Crystal & Symmetry & Case & Functional & Remark & Result \\
\hline
TaRh4Al5 & P4/mmm & - & PBEsol & - & atomic volume 14 Å^3/atom \\
Cd4ZnHgS6 & Cm & - & HSE12 & - & E_onset (α = 10 μm⁻¹) 3.463 eV; reflectance (589 nm) 18.32 %; index of refraction n for 589 nm light 2.497; extinction coefficient at 589 nm 0.003; index of refraction n for 193 nm light 2.640; extinction coefficient at 193 nm 0.930 \\
Fr4TiSe4 & I-42m & v_Ti^0, 36-atom supercell & r²SCAN & - & average outward breathing displacement of the defect's nearest neighbours -0.143 Å; max. displacement of host atoms 0.251 Å \\
Y4ScAs5 & I4/m & Ca_Sc, 1/4 substitution & LDA & doubtful: it includes the strain energy of another functional's geometry & substitution energy E_sub 0.6 eV \\
Sr3PdP4 & Immm & Ba substituting for Sr (8-fold site), 1 in 12 & LDA & - & electronic density of states near the Fermi level (within about 0.4 eV) 0.326 states/eV per atom \\
Ag6Al & R-3 & v_Al^0, 28-atom supercell & HSE06 & - & electronic density of states near the Fermi level (within about 0.4 eV) 0.250 states/eV per atom \\
ordered Sn0.5Ge1.5C & P3m1 & - & PBEsol & - & C33 233.5 GPa; C44 52.09 GPa; isotropic Poisson ratio (VRH) 0.262; empirically predicted hardness H_V 8.494 GPa; longitudinal wave speed c_L in a polycrystal 5.426 km s⁻¹; polycrystalline transverse sound velocity 3.081 km s⁻¹ \\
SrAg3Ga2 & P-1 & - & PBEsol & - & electronic density of states near the Fermi level (within about 0.4 eV) 0.441 states/eV per atom \\
H3GaNF3 & Aem2 & - & r²SCAN+D3(BJ) & doubtful: it includes the strain energy of another functional's geometry & enthalpy of formation -1.7 eV per atom \\
Rh3Al & I4/mmm & Pb_Al, 1/8 substitution & optPBE-vdW & doubtful: it includes the strain energy of another functional's geometry & substitution energy E_sub 2.5 eV \\
ordered Sc2Te0.25Se0.75 & Amm2 & - & HSE06 & - & computed electronic band gap 0.0 eV \\
BaYIn2 & P4/mmm & - & WC & doubtful: it includes the strain energy of another functional's geometry & enthalpy of formation -0.5 eV per atom \\
NbNi2Te2Se & P21/m & - & LDA & doubtful: it includes the strain energy of another functional's geometry & enthalpy of formation -0.4 eV per atom \\
VTaCSe2 & P3m1 & 2D sheet, 1-layer-thick film & r²SCAN+D3(BJ) & - & electronic density of states near the Fermi level (within about 0.2 eV) 0.214 states/eV per atom \\
Al2PAs & Pmn21 & (100) surface, 5.9 Å film & PBEsol+D3(BJ) & doubtful: it includes the strain energy of another functional's geometry & surface energy per unit area 1.2 J m-2 \\
Ba6MgPbO2 & Fm-3m & - & PBEsol & - & computed electronic band gap 0.0 eV \\
Cs4KCuO2Te & P4/mmm & - & GAM & - & atomic volume 39 Å^3/atom \\
Hf5Zn & Cmmm & Zr substituting for Hf (site 1 of 3), 1 in 30 & r²SCAN & - & electronic density of states near the Fermi level (within about 0.4 eV) 0.947 states/eV per atom \\
CuAlSe2 & R3m & Cd substituting for Al, 1 in 7 & r²SCAN+SOC & - & electronic density of states near the Fermi level (within about 0.4 eV) 0.158 states/eV per atom \\
AgCu2O4 & C2/c & N_O, 1/16 substitution & r²SCAN+D4 & - & substitution energy E_sub 3.1 eV \\
PtZn3 & - & slab cut parallel to the (100) plane, approx. thickness 8 Å, Ni instead of the outermost Pt & PBEsol & doubtful & electronic density of states near the Fermi level (within about 0.2 eV) 0.329 states/eV per atom \\
(100)-oriented FePdNi3 surface & P-1 & slab thickness = 8.2 Å & r²SCAN & - & workfunction 4.5 eV \\
ordered Sc0.5In0.25Al0.25N & P4mm & - & HSE06 & - & enthalpy of formation -1.2 eV per atom \\
Mg5Ag4Zn & P4/mmm & neutral Zn vacancy, 40-atom cell & LDA & - & electronic density of states near the Fermi level (within about 0.4 eV) 0.279 states/eV per atom \\
RhNi3Si2 & Pmc21 & (010) surface, 20.7 Å film & LDA & doubtful: it includes the strain energy of another functional's geometry & surface energy per unit area 2.7 J m-2 \\
TaMoCN & P-3m1 & Ta_Mo^0, 32-atom supercell & PBEsol & - & reflectance (589 nm) 55.47 %; index of refraction n for 589 nm light 3.633; extinction coefficient at 589 nm 3.342; index of refraction n for 193 nm light 2.138; extinction coefficient at 193 nm 1.957 \\
NaLa2TaO6 & R3 & neutral La vacancy (site 1 of 2), 30-atom cell & HSE06 & doubtful: the cell, or its vacuum, may be too small for this result & computed largest spacing between adjacent energy levels near the Fermi level 2.869 eV; computed ε(lowest unoccupied) − ε(highest occupied) 2.398 eV; highest spin magnetic moment among all atomic sites 0.981 μ_B \\
ordered In0.875Ga0.125As0.75Sb0.25 & Pm & Pb_In (site 6 of 7), 1/14 substitution & r²SCAN & - & unit-cell parameter a 10.75 Å; lattice constant b 4.381 Å; c lattice constant 10.72 Å; ⟨d⟩ from the doped site to its 4 NNs 2.817 Å; relative variation of the volume per atom 1.392 % \\
MoFePtNi & I-4m2 & - & MACE-MPA-0 (machine-learned potential) & without LO-TO splitting & highest optical phonon frequency at Γ 218 cm^-1 \\
T′-La2CuO4 & I4/mmm & Mg_Cu, 1/5 substitution & PBEsol & - & electronic density of states near the Fermi level (within about 0.4 eV) 0.101 states/eV per atom \\
YTaAl & P4/nmm & - & PET-OMAD-S (machine-learned potential) & - & C44 31.11 GPa; isotropic Poisson ratio (VRH) 0.336 \\
CaZn11 & I41/amd & v_Zn^0 (site 1 of 3), supercell of 24 atoms, under calcium-rich conditions & HSE06 & doubtful: it includes the strain energy of another functional's geometry & defect formation energy 0.6 eV \\